Simulation summary

Q: What does r²SCAN give for Zn$_3$Mo$_2$N$_4$ (space group No. 156)?
A: The ρ is 7.44 g/cm^3, the signed distance to the hull of all other phases (positive above) is 19 meV per atom, the E$_{coh}$ is 4.24 eV per atom and the N(E$_F$) is 0.10 per eV per atom.

Q: What does r2SCAN+rVV10 give for La2Th3 (space group R-3m)?
A: The ρ is 9.99 g/cm^3, the E$_{coh}$ is 5.47 eV per atom and the N(E$_F$) is 1.409 per eV per atom.

Q: What does r2SCAN+rVV10 give for MgTe$_2$I$_6$ (space group No. 70)?
A: The ρ is 4.43 g/cm^3, the signed distance to the hull of all other phases (positive above) is 150 meV per atom and the E$_{coh}$ is 2.06 eV per atom.

Task: estimate the r²SCAN result for orthorhombic silver aluminium oxide.
Answer: ρ 5.44 g/cm^3 and E$_{coh}$ 5.13 eV per atom

Q: What does r²SCAN give for PtIn$_2$Se$_5$ (space group No. 119)?
A: The ρ is 6.52 g/cm^3, the signed distance to the hull of all other phases (positive above) is 24 meV per atom and the E$_{coh}$ is 3.47 eV per atom.

Task: estimate the r²SCAN result for Cr$_5$B$_2$ (space group No. 65).
Answer: ρ 6.57 g/cm^3, signed distance to the hull of all other phases (positive above) 19 meV per atom, E$_{coh}$ 4.48 eV per atom and N(E$_F$) 0.39 per eV per atom

Q: What does r²SCAN give for Re$_2$Tc$_5$Os$_2$Ge (space group No. 38)?
A: The ρ is 15.33 g/cm^3, the signed distance to the hull of all other phases (positive above) is 47 meV per atom, the E$_{coh}$ is 6.69 eV per atom and the N(E$_F$) is 0.68 per eV per atom.

Q: What does r²SCAN give for Ti$_3$CrC (space group No. 129)?
A: The ρ is 5.08 g/cm^3, the signed distance to the hull of all other phases (positive above) is 81 meV per atom, the E$_{coh}$ is 5.40 eV per atom and the N(E$_F$) is 0.59 per eV per atom.

Q: What does r2SCAN+U+rVV10 give for BiNi2TiO6 (space group R-3)?
A: The ρ is 6.70 g/cm^3 and the signed distance to the hull of all other phases (positive above) is 80 meV per atom.

Task: estimate the r2SCAN+rVV10 result for CdAlGeAs$_3$ (space group No. 129).
Answer: ρ 5.99 g/cm^3, signed distance to the hull of all other phases (positive above) 269 meV per atom, E$_{coh}$ 3.07 eV per atom and N(E$_F$) 0.42 per eV per atom

Task: estimate the r²SCAN result for Mn3SiO8 (space group P-3m1).
Answer: ρ 5.06 g/cm^3 and E$_{coh}$ 5.18 eV per atom

Task: estimate the r²SCAN result for Ta$_4$N (space group No. 166).
Answer: ρ 15.84 g/cm^3, signed distance to the hull of all other phases (positive above) 289 meV per atom, E$_{coh}$ 7.66 eV per atom and N(E$_F$) 0.94 per eV per atom